First-principles data

Σ5 (210)[001] symmetric tilt CSL boundary in L1₂ Al$_{3}$Sc with Sc substituted by Mg, one segregated atom for every 1.12 nm² of boundary | GGA-PBEsol (remark: not checked against measurements) | segregation energy from a substitutional site in bulk Al3Sc (negative if bound) (most stable site): -0.52 eV